Relaxed structures from a DFT study of vanadium (V, which isn't a vacancy) on In's site in InAl3P4 (P-43m)

They can include metastable forms and reference structures, such as a clean host or a free molecule. Learned potentials proposed many of the starting structures, and made any amorphous part.

A periodic cell (Al18In5P24V, charge +2), relaxed in r2SCAN with forces of up to 0.11 eV/Å left:
48
Lattice="-5.5794 -5.5794 5.5794 -5.5794 5.5794 5.5794 -5.5794 0 -11.1589" pbc="T T T"
Al -8.369 0.07 -8.36
P -7.051 1.483 -7.002
Al -8.356 -2.782 -5.636
In -5.589 -0.006 -5.55
Al -8.372 2.805 -5.516
P -9.821 -4.226 -4.241
P -7.058 -1.486 -4.127
P -9.699 1.441 -4.121
Al -11.211 -2.785 -2.784
Al -8.361 -0.019 -2.783
Al -2.797 -0.043 -2.79
Al -11.092 2.807 -2.797
Al -5.576 2.774 -2.782
P -7.049 -4.132 -1.485
P -9.692 -1.499 -1.484
P -4.149 -1.446 -1.454
P -7.038 1.444 -1.453
P -12.593 1.487 -1.49
P -9.702 4.144 -1.444
Al -8.368 -2.818 -0.002
In -11.13 -0.003 -0.038
In -5.601 -0.004 0.026
Al -8.366 2.781 -0.003
P -1.34 -1.327 1.336
P -12.585 -1.441 1.446
P -9.696 1.445 1.446
P -7.032 4.148 1.435
P -9.687 -4.132 1.479
P -7.041 -1.496 1.475
P -4.148 1.487 1.486
Al -5.526 -2.786 2.776
Al -13.938 -0.042 2.783
Al -8.374 -0.019 2.776
Al -11.162 2.772 2.773
Al -5.645 2.809 2.792
P -9.674 -1.49 4.118
P -4.101 -1.441 4.098
P -7.037 1.439 4.116
P -6.917 -4.229 4.239
In -11.142 -0.006 5.539
Al -8.363 2.803 5.511
V -5.581 -5.565 5.58
Al -8.379 -2.783 5.633
In -5.575 0.007 5.574
P -9.686 1.481 7
P -7.054 -1.433 7.053
Al -8.366 0.069 8.354
P -9.823 -1.324 9.821

A periodic cell (Al18In5P24V, atomic moments summing to 1.8 μB), relaxed in r2SCAN:
48
Lattice="-5.5794 -5.5794 5.5794 -5.5794 5.5794 5.5794 -5.5794 0 -11.1589" pbc="T T T"
Al -8.353 0.015 -8.379
P -7.042 1.471 -7.026
Al -8.381 -2.801 -5.596
In -5.584 -0.002 -5.577
Al -8.386 2.812 -5.573
P -9.77 -4.188 -4.198
P -7.047 -1.468 -4.13
P -9.7 1.454 -4.123
Al -11.168 -2.804 -2.81
Al -8.366 -0.005 -2.791
Al -2.775 -0.002 -2.775
Al -11.149 2.814 -2.813
Al -5.576 2.787 -2.79
P -7.042 -4.128 -1.469
P -9.699 -1.474 -1.474
P -4.13 -1.453 -1.459
P -7.032 1.45 -1.453
P -12.607 1.473 -1.477
P -9.7 4.13 -1.458
Al -8.367 -2.797 -0.003
In -11.156 -0.002 -0.026
In -5.577 -0.001 0.016
Al -8.366 2.792 -0.002
P -1.391 -1.38 1.385
P -9.704 1.45 1.446
P -7.033 4.134 1.449
P -9.694 -4.128 1.463
P -12.605 -1.451 1.451
P -7.034 -1.472 1.466
P -4.129 1.473 1.473
Al -5.568 -2.804 2.802
Al -13.96 -0.003 2.768
Al -8.368 -0.004 2.784
Al -11.161 2.786 2.782
Al -5.589 2.815 2.807
P -9.685 -1.471 4.121
P -4.112 -1.448 4.11
P -7.036 1.452 4.12
P -6.968 -4.187 4.193
V -5.58 -5.572 5.578
Al -8.354 -2.801 5.592
In -11.148 -0.003 5.564
In -5.576 0.002 5.576
Al -8.351 2.811 5.568
P -7.044 -1.444 7.042
P -9.695 1.469 7.02
Al -8.383 0.016 8.374
P -9.768 -1.38 9.77

A periodic cell (Al18In5P24V, charge -2, atomic moments summing to 2.6 μB), relaxed in r2SCAN:
48
Lattice="-5.5794 -5.5794 5.5794 -5.5794 5.5794 5.5794 -5.5794 0 -11.1589" pbc="T T T"
P -7.056 1.461 -7.038
Al -8.407 -2.844 -5.57
In -5.594 0.006 -5.597
Al -8.396 2.842 -5.611
P -9.74 -4.206 -4.164
P -7.049 -1.459 -4.137
P -9.705 1.481 -4.133
Al -11.144 -2.843 -2.829
Al -5.587 -2.778 -2.789
Al -13.957 -0.029 -2.779
Al -8.377 0.013 -2.808
Al -2.767 0.025 -2.776
Al -11.187 2.838 -2.822
P -9.7 -1.461 -1.475
P -4.122 -1.448 -1.467
P -12.611 1.456 -1.474
P -7.034 1.46 -1.458
P -9.698 4.126 -1.461
P -7.025 -4.12 -1.446
Al -8.365 -2.778 0
In -11.164 -0.004 -0.021
In -5.57 0.001 0.011
Al -8.37 2.799 -0.001
P -9.711 -4.12 1.443
P -1.42 -1.375 1.417
P -7.03 -1.456 1.469
P -12.614 -1.446 1.46
P -9.707 1.457 1.452
P -4.128 1.459 1.47
P -7.037 4.13 1.452
Al -11.152 -2.779 2.782
Al -5.59 -2.846 2.821
Al -13.968 0.026 2.771
Al -8.358 0.014 2.801
Al -2.778 -0.027 2.772
Al -5.552 2.841 2.819
P -9.684 -1.464 4.127
P -4.125 -1.475 4.12
P -7.03 1.478 4.13
P -6.993 -4.206 4.156
Al -8.327 -2.843 5.564
In -11.138 0.002 5.585
In -5.574 -0.011 5.574
Al -8.341 2.84 5.605
V -5.583 5.576 5.58
P -7.026 -1.47 7.027
P -9.679 1.458 7.031
P -9.74 -1.369 9.739

A periodic cell (Al18In5P24V, charge -4), relaxed in r2SCAN:
48
Lattice="-5.5794 -5.5794 5.5794 -5.5794 5.5794 5.5794 -5.5794 0 -11.1589" pbc="T T T"
P -7.048 1.456 -7.045
Al -8.445 -2.851 -5.584
In -5.588 -0.021 -5.593
Al -8.411 2.812 -5.627
P -9.807 -4.274 -4.256
P -7.068 -1.474 -4.15
P -9.703 1.459 -4.122
Al -11.152 -2.867 -2.88
Al -5.591 -2.764 -2.798
Al -8.38 -0.021 -2.799
Al -11.2 2.82 -2.845
Al -2.769 0.02 -2.744
P -7.055 -4.113 -1.469
P -9.729 -1.488 -1.489
P -4.118 -1.483 -1.459
P -12.616 1.462 -1.476
P -7.046 1.466 -1.466
P -9.708 4.114 -1.488
Al -8.375 -2.758 -0.003
In -11.168 -0.028 -0.027
In -5.581 -0.016 -0.013
Al -8.376 2.82 -0.001
P -12.631 -1.47 1.445
P -1.419 -1.354 1.37
P -9.718 1.461 1.442
P -9.702 -4.125 1.456
P -7.03 -1.468 1.463
P -4.139 1.446 1.455
P -7.053 4.118 1.477
Al -13.984 0.019 2.738
Al -5.606 -2.869 2.836
Al -11.155 -2.758 2.782
Al -8.378 -0.002 2.78
Al -2.769 0 2.762
Al -5.55 2.801 2.823
P -9.694 -1.461 4.135
P -4.141 -1.466 4.106
P -7.052 1.456 4.117
P -6.94 -4.231 4.233
Al -8.332 -2.854 5.561
In -11.184 -0.012 5.572
In -5.584 0.002 5.575
Al -8.35 2.779 5.617
V -5.604 5.523 5.571
P -7.052 -1.463 7.025
P -9.716 1.437 7.033
Al -8.397 -0.003 8.396
P -9.783 -1.353 9.763

A periodic cell (Al18In5P24V, charge -4, atomic moments summing to 2.3 μB), relaxed in r2SCAN:
48
Lattice="-5.5794 -5.5794 5.5794 -5.5794 5.5794 5.5794 -5.5794 0 -11.1589" pbc="T T T"
P -7.061 1.462 -7.037
Al -8.405 -2.851 -5.568
In -5.595 0.007 -5.594
Al -8.398 2.849 -5.611
P -9.74 -4.218 -4.167
P -12.599 -1.479 -4.135
P -7.054 -1.458 -4.134
P -9.707 1.488 -4.132
Al -11.139 -2.853 -2.829
Al -5.587 -2.779 -2.791
Al -13.945 -0.03 -2.788
Al -8.379 0.018 -2.808
Al -2.773 0.026 -2.78
Al -11.184 2.845 -2.821
P -9.697 -1.463 -1.478
P -4.122 -1.448 -1.467
P -12.608 1.454 -1.477
P -7.036 1.463 -1.456
P -9.695 4.13 -1.461
P -7.022 -4.117 -1.443
Al -8.365 -2.776 0
In -11.156 -0.005 -0.021
In -5.575 0.001 0.009
Al -8.37 2.796 -0.001
P -9.716 -4.115 1.442
P -1.433 -1.365 1.429
P -7.03 -1.458 1.471
P -12.613 -1.445 1.46
P -9.706 1.46 1.453
P -4.13 1.46 1.473
P -7.041 4.133 1.452
Al -5.592 -2.855 2.82
Al -11.154 -2.779 2.784
Al -13.962 0.026 2.773
Al -8.354 0.019 2.799
Al -2.79 -0.025 2.78
Al -5.554 2.849 2.82
P -9.678 -1.465 4.121
P -4.129 -1.486 4.124
P -7.032 1.488 4.13
P -6.991 -4.218 4.156
Al -8.326 -2.85 5.56
In -11.135 0 5.58
In -5.574 -0.01 5.571
Al -8.342 2.844 5.605
V -5.588 5.561 5.585
P -9.675 1.455 7.031
P -9.733 -1.352 9.731

A periodic cell (Al18In5P24V, charge -3, atomic moments summing to 2.8 μB), relaxed in r2SCAN:
48
Lattice="-5.5794 -5.5794 5.5794 -5.5794 5.5794 5.5794 -5.5794 0 -11.1589" pbc="T T T"
P -7.031 1.455 -7.045
Al -8.416 -2.825 -5.563
In -5.571 0.01 -5.595
Al -8.406 2.816 -5.623
P -9.761 -4.17 -4.186
P -7.034 -1.447 -4.135
P -9.704 1.465 -4.129
Al -11.142 -2.827 -2.843
Al -5.583 -2.776 -2.787
Al -8.376 0.009 -2.803
Al -11.196 2.821 -2.832
Al -2.735 0.03 -2.742
P -7.045 -4.117 -1.461
P -9.706 -1.452 -1.464
P -4.105 -1.461 -1.46
P -12.624 1.458 -1.459
P -7.03 1.461 -1.455
P -9.698 4.119 -1.472
Al -8.366 -2.769 0
In -11.178 -0.002 -0.015
In -5.556 -0.001 0.001
Al -8.369 2.8 -0.001
P -1.404 -1.404 1.401
P -9.693 -4.117 1.458
P -12.628 -1.457 1.452
P -7.025 -1.448 1.459
P -9.711 1.458 1.451
P -4.115 1.457 1.453
P -7.034 4.122 1.462
Al -13.999 0.032 2.735
Al -2.746 -0.028 2.744
Al -11.157 -2.776 2.779
Al -5.594 -2.829 2.838
Al -8.361 0.01 2.797
Al -5.544 2.817 2.826
P -9.701 -1.451 4.125
P -4.109 -1.457 4.109
P -7.034 1.462 4.127
P -6.977 -4.169 4.181
P -4.172 4.169 4.169
Al -8.32 -2.823 5.559
In -11.159 0.01 5.584
In -5.574 -0.023 5.574
Al -8.33 2.817 5.619
V -5.578 5.569 5.575
P -7.042 -1.451 7.041
P -9.704 1.454 7.042
Al -8.41 -0.029 8.409

A periodic cell (Al18In5P24V, charge -1, atomic moments summing to 2.3 μB), relaxed in r2SCAN:
48
Lattice="-5.5794 -5.5794 5.5794 -5.5794 5.5794 5.5794 -5.5794 0 -11.1589" pbc="T T T"
P -7.036 1.468 -7.038
Al -8.399 -2.82 -5.575
In -5.58 0.003 -5.59
Al -8.375 2.823 -5.601
P -9.779 -4.199 -4.219
P -7.041 -1.456 -4.136
P -9.701 1.478 -4.132
Al -11.142 -2.826 -2.834
Al -5.583 -2.783 -2.796
Al -8.371 0.008 -2.804
Al -2.76 0.031 -2.756
Al -11.172 2.823 -2.809
P -7.036 -4.125 -1.467
P -9.695 -1.463 -1.472
P -4.127 -1.448 -1.464
P -12.613 1.469 -1.473
P -7.035 1.455 -1.454
P -9.691 4.134 -1.467
P -15.284 -1.386 -1.447
Al -8.366 -2.788 -0.002
In -11.161 -0.001 -0.026
In -5.574 0.002 0.014
Al -8.368 2.801 -0.001
P -1.462 -1.394 1.449
P -9.704 1.452 1.447
P -9.698 -4.124 1.46
P -7.036 -1.459 1.465
P -12.608 -1.446 1.457
P -4.126 1.469 1.468
P -7.042 4.139 1.458
Al -13.975 0.031 2.748
Al -11.153 -2.783 2.789
Al -5.593 -2.827 2.824
Al -8.363 0.009 2.797
Al -2.796 0.001 2.797
Al -5.566 2.826 2.805
P -9.69 -1.46 4.127
P -4.13 -1.462 4.125
P -7.033 1.475 4.129
P -6.954 -4.2 4.211
Al -8.335 -2.822 5.569
In -11.15 0.002 5.577
In -5.575 0 5.575
Al -8.363 2.819 5.595
V -5.585 5.479 5.584
P -7.024 -1.458 7.024
P -9.698 1.463 7.033
Al -8.361 -0.002 8.358

A periodic cell (Al18In5P24V, charge +1, atomic moments summing to 1 μB), relaxed in r2SCAN:
48
Lattice="-5.5794 -5.5794 5.5794 -5.5794 5.5794 5.5794 -5.5794 0 -11.1589" pbc="T T T"
Al -8.342 0.036 -8.389
P -7.035 1.466 -7.021
P -9.8 4.199 -6.928
Al -8.353 -2.789 -5.631
In -5.57 -0.005 -5.568
Al -8.364 2.802 -5.551
P -9.794 -4.185 -4.25
P -7.046 -1.472 -4.14
P -9.689 1.445 -4.13
Al -11.186 -2.796 -2.802
Al -8.356 -0.014 -2.792
Al -2.769 -0.022 -2.776
Al -11.109 2.808 -2.811
Al -5.566 2.78 -2.788
P -7.05 -4.131 -1.494
P -9.691 -1.487 -1.485
P -4.137 -1.453 -1.468
P -7.029 1.447 -1.459
P -12.593 1.473 -1.497
P -9.69 4.137 -1.46
Al -8.362 -2.808 -0.01
In -11.138 -0.004 -0.039
In -5.583 -0.005 0.014
Al -8.362 2.786 -0.01
P -12.585 -1.45 1.443
P -9.696 1.447 1.439
P -7.031 4.14 1.436
P -9.676 -4.131 1.472
P -7.031 -1.484 1.463
P -4.136 1.475 1.476
Al -5.54 -2.8 2.778
Al -13.954 -0.023 2.752
Al -8.367 -0.013 2.772
Al -11.161 2.779 2.766
Al -5.617 2.81 2.791
P -9.675 -1.477 4.117
P -4.095 -1.446 4.088
P -7.033 1.444 4.112
P -6.93 -4.189 4.233
In -11.15 -0.006 5.54
Al -8.361 2.8 5.53
V -5.575 -5.571 5.576
Al -8.369 -2.79 5.611
In -5.568 0.004 5.567
P -6.932 4.196 6.913
P -7.048 -1.438 7.046
P -9.69 1.462 7.002
Al -8.384 0.034 8.369

A periodic cell (Al36In11P48V, charge +2), relaxed in r2SCAN:
96
Lattice="5.5794 11.1589 5.5794 5.5794 5.5794 -11.1589 -5.5794 11.1589 -5.5794" pbc="T T T"
V 0.001 16.738 -16.735
Al 0.057 13.955 -13.946
P 1.454 15.294 -12.594
In 0.001 11.178 -11.151
Al 2.783 19.521 -11.159
Al 2.79 8.378 -11.096
Al 2.799 13.954 -11.146
In 0.003 16.757 -11.14
P 4.127 9.734 -9.702
P 1.456 12.627 -9.697
P -1.45 15.294 -9.703
P 4.125 15.298 -9.698
P 1.458 18.204 -9.69
P 7.057 18.206 -9.68
P 4.13 20.855 -9.71
Al 2.787 5.644 -8.369
Al 5.527 8.376 -8.37
Al -2.791 11.224 -8.371
Al 2.782 11.176 -8.356
Al 0.012 13.975 -8.368
Al 5.57 13.953 -8.373
Al 2.787 16.746 -8.36
Al 8.365 16.701 -8.372
Al 5.577 19.527 -8.357
Al 2.804 22.32 -8.384
Al -0.017 8.399 -8.348
P 7.031 9.677 -7.061
P 4.134 23.799 -7.064
P 4.119 7.048 -7.019
P 1.456 9.715 -7.029
P -1.442 12.627 -7.038
P 4.119 12.631 -7.032
P 1.45 15.306 -7.016
P 7.017 15.3 -7.031
P 4.105 18.216 -7.026
P 7.054 20.839 -7.016
P 1.459 20.885 -7.042
Al 2.81 2.819 -5.596
In 0.007 5.597 -5.578
Al 2.79 8.396 -5.565
In 0.018 11.178 -5.576
In 5.593 11.174 -5.6
Al -2.792 13.956 -5.631
Al 2.788 13.966 -5.573
Al 8.368 13.958 -5.633
In -0.021 16.753 -5.566
In 5.557 16.758 -5.58
Al 2.768 19.548 -5.574
Al -2.788 8.376 -5.522
P -4.25 12.501 -4.248
P 9.824 15.409 -4.237
P 1.461 7.047 -4.122
P -1.435 9.715 -4.125
P 4.142 9.727 -4.128
P 1.467 12.625 -4.12
P 7.068 12.643 -4.135
P -1.481 15.256 -4.127
P 4.117 15.307 -4.12
P 1.443 18.224 -4.09
P 7.007 18.211 -4.113
P 4.09 20.885 -4.104
Al 0.062 2.798 -2.789
Al -2.771 5.566 -2.77
Al 2.803 5.596 -2.796
Al 0.012 8.375 -2.779
Al 5.584 8.386 -2.79
Al -2.785 11.117 -2.784
Al 2.798 11.167 -2.792
Al 0 13.942 -2.795
Al 5.583 13.969 -2.811
Al 2.773 16.741 -2.774
Al -0.055 19.537 -2.789
P 1.456 4.155 -1.452
P -1.46 7.051 -1.458
P 4.125 7.052 -1.459
P 1.46 9.717 -1.454
P -1.476 12.619 -1.476
P 4.132 12.637 -1.474
P 7.053 15.305 -1.487
P -1.466 18.181 -1.464
P 1.449 15.275 -1.447
P 4.094 18.22 -1.444
P 1.338 20.988 -1.334
In 0.001 5.615 0.002
Al 2.785 8.373 -0.008
In 0.001 11.163 0.001
In 5.577 11.179 -0.023
Al 2.801 13.946 -0.001
In -0.001 16.733 0
P 4.126 9.721 1.438
P 7.044 12.631 1.428
P 1.46 7.052 1.461
P 4.143 15.259 1.476
P 1.465 18.174 1.465
Al 2.772 5.566 2.772
P 4.253 12.499 4.254

A periodic cell (Al36In11P48V, atomic moments summing to 1.8 μB), relaxed in r2SCAN:
96
Lattice="5.5794 11.1589 5.5794 5.5794 5.5794 -11.1589 -5.5794 11.1589 -5.5794" pbc="T T T"
P 1.382 18.129 -15.354
Al 0.006 13.971 -13.966
Al 2.792 11.153 -13.944
P 1.456 15.289 -12.614
P 4.109 23.782 -12.625
V 5.581 5.582 -11.155
Al 2.81 8.355 -11.152
In -0.003 11.172 -11.16
Al 2.789 13.955 -11.159
In -0.001 16.752 -11.166
Al 2.787 19.527 -11.158
P 4.125 9.71 -9.704
P 1.46 12.624 -9.697
P -1.449 15.289 -9.709
P 4.125 15.29 -9.706
P 1.457 18.197 -9.697
P 7.047 18.199 -9.688
P 4.13 20.867 -9.711
Al 2.805 5.589 -8.392
Al -0.009 8.382 -8.364
Al 5.576 8.357 -8.389
Al 2.788 11.158 -8.368
Al 0.002 13.959 -8.367
Al 5.579 13.956 -8.37
Al 2.789 16.739 -8.365
Al 5.579 19.53 -8.366
Al 2.793 22.319 -8.374
Al -2.811 11.169 -8.349
Al 8.389 16.743 -8.347
P 4.121 23.793 -7.054
P 4.115 7.048 -7.044
P 1.452 9.71 -7.029
P 7.034 9.691 -7.046
P -1.462 12.63 -7.042
P 4.116 12.627 -7.041
P 1.45 15.295 -7.023
P 7.035 15.288 -7.036
P 4.115 18.204 -7.033
P 1.451 20.875 -7.032
P 7.043 20.851 -7.026
Al 2.791 2.801 -5.585
In -0.002 5.591 -5.581
Al -2.81 8.395 -5.574
Al 2.792 8.378 -5.577
In -0.007 11.171 -5.581
In 5.59 11.172 -5.591
Al -2.813 13.935 -5.583
Al 2.789 13.956 -5.575
Al 8.388 13.977 -5.581
In -0.012 16.752 -5.568
In 5.585 16.752 -5.58
Al 2.781 19.537 -5.574
P 9.777 15.359 -4.193
P 1.461 7.045 -4.119
P -1.456 9.711 -4.123
P 4.134 9.715 -4.129
P 1.459 12.618 -4.123
P 7.053 12.632 -4.127
P -1.468 15.27 -4.127
P 4.126 15.297 -4.127
P 1.452 18.212 -4.103
P 7.031 18.211 -4.116
P 4.106 20.877 -4.115
Al 0.006 2.777 -2.77
Al 2.792 5.579 -2.793
Al 0 8.377 -2.791
Al 5.581 8.377 -2.789
Al -2.809 11.162 -2.808
Al 2.792 11.16 -2.791
Al -0.001 13.949 -2.793
Al 5.582 13.958 -2.797
Al 2.784 16.74 -2.783
Al -0.006 19.554 -2.768
P 1.456 4.132 -1.455
P -1.461 7.045 -1.461
P 4.116 7.047 -1.462
P 1.454 9.71 -1.454
P -1.472 12.623 -1.471
P 4.123 12.625 -1.464
P 7.043 15.296 -1.471
P 4.103 18.214 -1.454
P 1.446 15.287 -1.448
P 1.382 20.939 -1.382
In -0.001 5.589 -0.001
Al 2.788 8.376 0.002
In -0.002 11.173 -0.001
In 5.576 11.172 0.005
Al 2.79 13.95 0.002
In -0.002 16.76 -0.001
P 1.458 7.042 1.459
P 4.122 9.711 1.456
P 7.042 12.626 1.456
P 4.131 15.272 1.464
P 1.465 18.198 1.465
Al 2.785 5.574 2.785
P 4.199 12.548 4.199

A periodic cell (Al36In11P48V, charge -1, atomic moments summing to 2.3 μB), relaxed in r2SCAN:
96
Lattice="5.5794 11.1589 5.5794 5.5794 5.5794 -11.1589 -5.5794 11.1589 -5.5794" pbc="T T T"
P 1.459 15.282 -12.616
Al 2.785 13.949 -11.16
In -0.001 16.742 -11.171
Al 2.794 19.528 -11.164
P 4.128 9.698 -9.704
P 1.456 12.615 -9.696
P -1.452 15.28 -9.706
P 4.128 15.282 -9.705
P 1.459 18.194 -9.704
P 4.125 20.866 -9.706
Al 5.605 8.33 -8.407
Al 2.792 11.147 -8.371
Al -0.004 13.945 -8.361
Al 5.587 13.952 -8.365
Al 2.789 16.734 -8.369
Al 8.377 16.748 -8.358
Al 0.004 19.527 -8.368
Al 5.581 19.53 -8.369
Al 2.793 22.32 -8.365
Al 5.572 25.136 -8.398
P 4.122 7.036 -7.051
P 1.455 9.699 -7.033
P 7.035 9.691 -7.049
P -1.468 12.616 -7.038
P 4.12 12.618 -7.041
P 1.452 15.287 -7.025
P 7.042 15.284 -7.032
P 4.118 18.198 -7.036
P 9.692 18.204 -7.042
P 1.454 20.865 -7.031
P 7.03 20.863 -7.027
P 4.124 23.786 -7.044
Al 2.801 8.365 -5.586
In -0.008 11.162 -5.582
In 5.594 11.164 -5.59
Al -2.825 13.909 -5.555
Al 2.791 13.947 -5.576
Al 8.409 13.985 -5.554
In -0.007 16.745 -5.564
In 5.588 16.746 -5.581
Al 2.786 19.527 -5.57
Al 8.377 19.518 -5.585
In 5.565 22.326 -5.578
Al 2.787 25.101 -5.58
P -4.186 12.523 -4.188
P 9.8 15.347 -4.189
P 1.467 7.035 -4.124
P -1.451 9.702 -4.122
P 4.134 9.708 -4.128
P 1.456 12.615 -4.119
P 7.05 12.621 -4.13
P -1.466 15.269 -4.128
P 4.129 15.284 -4.126
P 1.452 18.203 -4.106
P 7.046 18.192 -4.117
P 4.115 20.864 -4.116
Al 2.79 5.569 -2.787
Al 0.002 8.368 -2.793
Al -2.819 11.165 -2.823
Al 2.792 11.155 -2.789
Al -0.004 13.949 -2.785
Al 5.59 13.947 -2.793
Al -2.779 16.733 -2.782
Al 2.795 16.739 -2.786
Al 8.408 16.707 -2.824
Al 5.58 19.521 -2.794
Al 2.758 22.286 -2.75
Al 0.026 19.564 -2.746
P 1.457 4.118 -1.452
P -1.46 7.035 -1.461
P 4.12 7.038 -1.458
P 1.458 9.701 -1.451
P -1.469 12.613 -1.47
P 4.125 12.619 -1.46
P 1.454 15.285 -1.453
P 7.044 15.284 -1.463
P -1.46 18.207 -1.458
P 4.118 18.205 -1.458
P 1.395 20.924 -1.354
In 0 5.58 -0.001
Al 2.797 8.372 0.011
In -0.007 11.171 -0.009
In 5.579 11.166 0.01
Al 2.79 13.95 0.003
In 5.584 16.745 -0.015
In 0.002 16.757 0.002
Al 2.768 19.553 -0.008
P 4.136 15.281 1.45
P 1.462 7.032 1.463
P 4.129 9.706 1.465
P 1.454 12.614 1.454
P 7.044 12.612 1.466
P 1.466 18.199 1.463
Al 5.574 13.937 2.799
Al 2.787 16.729 2.785
V 5.514 11.223 5.511

A periodic cell (Al36In11P48V, charge +1, atomic moments summing to 1 μB), relaxed in r2SCAN:
96
Lattice="5.5794 11.1589 5.5794 5.5794 5.5794 -11.1589 -5.5794 11.1589 -5.5794" pbc="T T T"
V 0.001 16.738 -16.735
Al 0.031 13.976 -13.964
Al 2.793 11.151 -13.936
P 4.116 12.628 -12.621
P 1.454 15.295 -12.603
In 0.001 11.185 -11.156
Al 2.793 13.954 -11.151
In 5.579 16.749 -11.157
Al 2.791 19.525 -11.161
In 5.578 22.318 -11.158
Al 2.797 8.371 -11.121
In 0.001 16.754 -11.147
P 4.131 9.723 -9.705
P 1.458 12.63 -9.691
P -1.457 15.291 -9.705
P 4.122 15.297 -9.701
P 1.462 18.204 -9.697
P 7.053 18.198 -9.678
P 4.125 20.863 -9.704
P 7.039 23.768 -9.697
Al 2.798 5.617 -8.378
Al -0.012 8.389 -8.356
Al 5.554 8.357 -8.389
Al -2.799 11.198 -8.359
Al 2.791 11.167 -8.363
Al 0.007 13.972 -8.365
Al 5.575 13.956 -8.375
Al 2.786 16.745 -8.36
Al 8.379 16.719 -8.356
Al 5.579 19.531 -8.361
Al 2.792 22.322 -8.376
P 7.037 9.677 -7.063
P 4.126 23.805 -7.066
P 4.122 7.046 -7.032
P 1.455 9.714 -7.032
P -1.45 12.629 -7.04
P 4.119 12.632 -7.038
P 1.453 15.303 -7.014
P 7.021 15.296 -7.033
P 4.11 18.213 -7.03
P 7.045 20.848 -7.018
P 1.458 20.875 -7.034
P 9.784 18.102 -6.915
Al 2.796 2.809 -5.591
In 0.007 5.587 -5.573
Al 2.793 8.388 -5.575
In 0.009 11.176 -5.577
In 5.587 11.165 -5.602
Al -2.797 13.95 -5.606
Al 2.79 13.959 -5.572
Al 8.373 13.964 -5.611
In -0.014 16.761 -5.563
In 5.567 16.756 -5.578
Al 2.777 19.54 -5.569
Al -2.791 8.383 -5.542
P -4.203 12.523 -4.237
P 9.779 15.385 -4.234
P 1.465 7.047 -4.122
P -1.44 9.714 -4.12
P 4.14 9.717 -4.127
P 1.462 12.625 -4.117
P 7.056 12.632 -4.139
P -1.468 15.267 -4.127
P 4.123 15.297 -4.121
P 1.447 18.228 -4.083
P 7.021 18.209 -4.113
P 4.099 20.885 -4.109
Al 0.034 2.776 -2.768
Al 2.793 5.587 -2.79
Al 0.01 8.374 -2.782
Al 5.585 8.378 -2.788
Al -2.798 11.138 -2.797
Al 2.797 11.164 -2.793
Al -0.001 13.948 -2.789
Al 5.583 13.955 -2.805
Al -2.791 16.73 -2.798
Al 2.786 16.744 -2.779
Al -0.03 19.561 -2.766
P 4.119 7.051 -1.459
P 1.46 9.718 -1.453
P -1.474 12.617 -1.476
P 4.122 12.632 -1.466
P 1.454 15.284 -1.452
P 7.046 15.297 -1.482
P -1.461 18.193 -1.46
P 1.453 4.141 -1.449
P 4.105 18.214 -1.443
P 1.385 20.966 -1.338
In 0.001 5.609 0.001
Al 2.787 8.377 -0.001
In 5.578 11.176 -0.013
Al 2.79 13.947 0.004
P 4.127 9.72 1.448
P 7.041 12.626 1.446
P 1.465 7.046 1.465
P 4.133 15.255 1.482

A periodic cell (Al18In5P24V, charge +2), relaxed in HSE06:
48
Lattice="-5.5794 -5.5794 5.5794 -5.5794 5.5794 5.5794 -5.5794 0 -11.1589" pbc="T T T"
Al -8.364 0.076 -8.367
P -7.057 1.487 -6.998
Al -8.363 -2.789 -5.646
In -5.592 -0.001 -5.545
Al -8.379 2.815 -5.515
P -9.835 -4.236 -4.253
P -7.064 -1.496 -4.133
P -12.635 -1.429 -4.1
P -9.696 1.439 -4.124
Al -11.216 -2.789 -2.786
Al -8.36 -0.021 -2.787
Al -2.787 -0.049 -2.785
Al -11.088 2.815 -2.809
Al -5.575 2.769 -2.778
P -7.055 -4.137 -1.495
P -9.692 -1.504 -1.487
P -4.152 -1.446 -1.455
P -12.586 1.492 -1.498
P -7.039 1.439 -1.45
P -9.708 4.145 -1.438
Al -8.366 -2.824 -0.003
In -11.131 -0.005 -0.043
In -5.6 -0.006 0.032
Al -8.367 2.781 -0.002
P -1.328 -1.31 1.322
P -12.58 -1.444 1.447
P -9.696 1.439 1.444
P -7.026 4.146 1.431
P -9.68 -4.136 1.486
P -7.04 -1.503 1.479
P -4.151 1.492 1.49
Al -5.521 -2.79 2.78
Al -13.948 -0.05 2.776
Al -8.373 -0.022 2.78
Al -11.162 2.769 2.77
Al -5.646 2.817 2.801
P -9.671 -1.497 4.124
P -4.099 -1.433 4.094
P -7.038 1.44 4.116
P -6.903 -4.239 4.252
In -11.14 -0.002 5.536
Al -8.357 2.812 5.509
V -5.583 -5.559 5.584
Al -8.371 -2.787 5.639
In -5.577 0.006 5.574
P -9.68 1.485 6.997
Al -8.372 0.074 8.361
P -9.839 -1.304 9.838

A periodic cell (Al18In5P24V, charge +1, net moment 1 μB), relaxed in HSE06:
48
Lattice="-5.5794 -5.5794 5.5794 -5.5794 5.5794 5.5794 -5.5794 0 -11.1589" pbc="T T T"
Al -8.341 0.045 -8.392
P -7.034 1.474 -7.024
P -9.798 4.213 -6.925
Al -8.366 -2.789 -5.631
In -5.572 0.002 -5.565
Al -8.376 2.801 -5.555
P -9.797 -4.194 -4.252
P -7.043 -1.481 -4.144
P -12.629 -1.434 -4.106
P -9.69 1.437 -4.131
Al -11.182 -2.797 -2.809
Al -8.354 -0.017 -2.797
Al -2.764 -0.03 -2.774
Al -11.117 2.808 -2.826
Al -5.572 2.778 -2.79
P -7.05 -4.133 -1.502
P -9.69 -1.49 -1.486
P -4.132 -1.456 -1.458
P -7.029 1.442 -1.456
P -12.594 1.482 -1.493
P -9.704 4.132 -1.46
Al -8.362 -2.814 -0.011
In -11.14 -0.005 -0.042
In -5.579 -0.004 0.019
Al -8.361 2.789 -0.01
P -12.591 -1.452 1.437
P -9.693 1.443 1.435
P -7.02 4.134 1.439
P -9.673 -4.133 1.479
P -7.03 -1.491 1.461
P -4.129 1.485 1.472
Al -5.543 -2.798 2.789
Al -13.961 -0.03 2.753
Al -8.367 -0.019 2.772
Al -11.153 2.779 2.766
Al -5.607 2.81 2.804
P -9.681 -1.481 4.119
P -4.095 -1.436 4.086
P -7.035 1.438 4.106
P -6.928 -4.196 4.234
In -11.15 0 5.54
Al -8.349 2.798 5.535
V -5.576 -5.569 5.575
Al -8.357 -2.787 5.608
In -5.573 -0.001 5.567
P -6.931 4.209 6.909
P -9.694 1.472 7.005
Al -8.384 0.045 8.371
